Simulation summary

Within DFT (PBEsol), the (1 1 0) face of tetragonal Ti₄Nb₃ in I4/mmm, tetragonal (d_slab = 11.5 Å) is found to have a calculated band gap of 0.0 eV.
The (1 0 0) face of tetragonal Tl₂ZnSiTe₄ in I-42m, tetragonal (d_slab = 16.7 Å) was studied in DFT (PBEsol), where its surface energy equals 0.2 J/m².
The (0 1 0) face of monoclinic TiWNi₂Si₂ in P2₁/m, monoclinic (d_slab = 5.4 Å) was studied in DFT (r2SCAN), where its density of states within about 0.2 eV of the Fermi level equals 0.661 states/eV per atom.
A sheet of ZrTi2SnSe8 in P2/m (2 layers) was studied in r²SCAN+D3(BJ), where its cleavage energy equals 0.4 J/m².
Within hybrid DFT (HSE06), the (1 0 0) face of tetragonal K₂CdGeO₄ in I-4, tetragonal (d_slab = 14.7 Å) is found to have a surface energy of 0.5 J/m².
CoPd4Ni3 in P3m1 was studied in DFT (r2SCAN), where its bulk modulus equals 186 GPa.
A neutral Li-on-Y antisite in LiYF4 in I41/a (24-atom cell) was studied in DFT (r2SCAN), where its net spin moment of the cell equals 2 μB and its largest spin moment on one atom equals 0.524 μB.
Within BEEF-vdW, Hf substituting for Al in AlB2 in P6/mmm (1 in 18) (remark: doubtful) is found to have a substitution energy of -1.7 eV.
Within MACE-MPA-0+D3(BJ) (machine-learned potential), a sheet of CrTe2I in C2/m (1 layer) is found to have a cleavage energy of 0.4 J/m².
Within DFT (PBEsol), a neutral Se-on-S antisite defect (site 2 of 2) in a sheet of In₈TeS₂Se₅ (periodic cell with 32 atoms) is found to have a calculated widest gap near the Fermi level of 1.475 eV and a calculated gap between filled and empty levels of 1.475 eV.
Within PET-OMat-S (machine-learned potential), the (1 1 0) face of tetragonal Cu₄Al in I4/m, tetragonal (d_slab = 12.2 Å) is found to have a surface energy of 1.7 J/m².
A neutral Nb vacancy in Nb3Mo3CoAl in R3 (32-atom cell, from the pure elements) was studied in SevenNet-0 (machine-learned potential), where its defect formation energy equals 2.7 eV.
D019 Co3Pt in P63/mmc was studied in hybrid DFT (HSE06) (remark: doubtful: the run may have ended in a false, metastable or unconverged electronic or spin state), where its density of states within about 0.4 eV of the Fermi level equals 0.400 states/eV per atom, its spin polarisation near the Fermi level equals -56.63 % and its largest spin moment on one atom equals 2.184 μB.
PoSbBr in P3m1 was studied in PET-MAD-S 1.6+D3(BJ) (machine-learned potential), where its energy of formation equals -0.4 eV per atom.
Within DFT (r2SCAN), Fe substituting for Pt (site 1 of 4) in CoPt4Ni3Si8 in Pm (1 in 8) is found to have a lattice constant a of 5.293 Å, a lattice constant b of 3.438 Å, a lattice constant c of 11.61 Å, a mean distance from the doped site to its 10 nearest neighbours of 2.513 Å and a change in volume per atom of -1.653 %.
Zr3Ta2AlC2 in P3m1 was studied in DFT (r2SCAN), where its density of states within about 0.4 eV of the Fermi level equals 0.594 states/eV per atom.
monoclinic ScAgV₂O₇ in C2, monoclinic was studied in hybrid DFT (HSE06), where its calculated widest gap near the Fermi level equals 3.538 eV and its calculated gap between filled and empty levels equals 3.538 eV.
Within hybrid DFT (HSE06), monoclinic Sr₂ZnNAs in P2₁/m, monoclinic is found to have a calculated smallest direct gap of 1.534 eV.
Within DFT (PBEsol), orthorhombic Zr₈CrFe₂Pt in C222, orthorhombic is found to have a mean distance from Cr to its 10 nearest neighbours of 2.726 Å.
Within HSEsol, tetragonal ScAg₈ in I4/mmm, tetragonal is found to have a density of states within about 0.2 eV of the Fermi level of 0.352 states/eV per atom.
A neutral Cu-on-Co antisite defect in trigonal IrCoCu₂Al₆ in P3m1, trigonal (periodic cell with 40 atoms) was studied in HSE12, where its density of states within about 0.4 eV of the Fermi level equals 0.171 states/eV per atom.
Within DFT (r2SCAN), the (1 1 0) face of tetragonal Y₅Te in P4/mmm, tetragonal (d_slab = 10.7 Å) is found to have a work function of 2.9 eV.
The (11-20) face of hexagonal Nb₄GaC₂P in P-6m2, hexagonal (d_slab = 6.4 Å) was studied in DFT (PBEsol), where its density of states within about 0.2 eV of the Fermi level equals 0.675 states/eV per atom.
The (1 1 0) face of tetragonal LaYInGa in P4mm, tetragonal (d_slab = 10.4 Å) was studied in DFT (r2SCAN), where its density of states within about 0.2 eV of the Fermi level equals 0.790 states/eV per atom.
A neutral C vacancy (next to 6 Ti) in trigonal TiNbAlC in P-3m1, trigonal (periodic cell with 32 atoms) was studied in DFT (r2SCAN), where its mean outward shift of the defect site's first shell of neighbours equals 0.073 Å and its largest shift of a host atom equals 0.074 Å.
trigonal Hf₄Cr₂CN₅ in P-3m1, trigonal was studied in OFR2, where its density of states within about 0.4 eV of the Fermi level equals 0.301 states/eV per atom, its spin polarisation near the Fermi level equals 2.99 % and its largest spin moment on one atom equals 2.658 μB.
The (1 1 0) face of tetragonal Mo₅Pt₄ in I4/mmm, tetragonal (d_slab = 5.9 Å) was studied in DFT (r2SCAN), where its work function equals 4.4 eV.
Within PET-OMat-S (machine-learned potential), monoclinic Ge₄C in C2/m, monoclinic is found to have a shear modulus (Hill average) of 54.77 GPa, a Young's modulus (Hill average) of 134.1 GPa, a Poisson's ratio (Hill average) of 0.224, a Vickers hardness (empirical estimate) of 8.270 GPa, a longitudinal speed of sound in a polycrystal of 5.330 km/s and a transverse speed of sound in a polycrystal of 3.178 km/s.
Within optB88-vdW, tetragonal VW₂B₂ in P4/mbm, tetragonal is found to have a density of states within about 0.4 eV of the Fermi level of 0.464 states/eV per atom.
A neutral Ti-on-Pd antisite (12-fold site) in TiPd5Si in P4/mmm (28-atom cell) was studied in DFT (r2SCAN), where its density of states within about 0.4 eV of the Fermi level equals 0.457 states/eV per atom.
O incorporated on the N sublattice in a sheet of HfNAt (1 out of 8) was studied in DFT (r2SCAN) (remark: doubtful), where its substitution energy equals -1.5 eV.
Within DFT (LDA), orthorhombic In₄PAsSb₂ in Amm2, orthorhombic (remark: doubtful: it includes the strain energy of another functional's geometry) is found to have an energy of formation of -0.1 eV per atom.